Computed values

1. triclinic Ba2Ga2TaNbO10 [No. 2]: DFT-r2SCAN wavenumber of the lowest-lying optical phonon at the Brillouin zone centre (negative if imaginary) 66.75 cm⁻¹, relative permittivity εr (electronic contribution, averaged over directions) 4.185, static refractive index n(0) averaged over directions 2.046
2. KTaSe2 [P-6m2]: DFT-PBEsol wavenumber of the lowest-lying optical phonon at the Brillouin zone centre (negative if imaginary) 101.8 cm⁻¹
3. tetragonal Pb5C3Ge2 [No. 119]: DFT-PBEsol wavenumber of the lowest-lying optical phonon at the Brillouin zone centre (negative if imaginary) 16.73 cm⁻¹
4. trigonal Mg2HgZn5S8 [No. 156]: DFT-PBEsol wavenumber of the lowest-lying optical phonon at the Brillouin zone centre (negative if imaginary) 19.79 cm⁻¹
5. CaPdAlSi2 [I-4m2]: optB88-vdW wavenumber of the lowest-lying optical phonon at the Brillouin zone centre (negative if imaginary) 68.79 cm⁻¹
6. tetragonal BaCuPF [No. 129], on the lattice of BaMnPF: DFT-PBEsol wavenumber of the lowest-lying optical phonon at the Brillouin zone centre (negative if imaginary) 82.55 cm⁻¹
7. cubic BaSrGe [No. 216]: DFT-PBEsol wavenumber of the lowest-lying optical phonon at the Brillouin zone centre (negative if imaginary) 95.83 cm⁻¹
8. hexagonal MnCoGe, -3% uniaxial strain along [11-20]: DFT-PBEsol wavenumber of the lowest-lying optical phonon at the Brillouin zone centre (negative if imaginary) 96.47 cm⁻¹